cubic Al₄N₃P in #221 | PBEsol (remark: doubtful: the cell and its end members may not have kept one structure) | energy relative to the composition-weighted average of AlN and AlP in their Fm-3m forms: 552.9 meV per atom